First-principles data

According to PBEsol, CdBe4S3Se2 (space group R3m) has a minimum optical phonon frequency ω_min at the Γ point (imaginary modes negative) of 45.58 1/cm, an average electronic part of the relative permittivity of 5.982, a mean long-wavelength refractive index of 2.446 and a n_e − n_o of 0.085.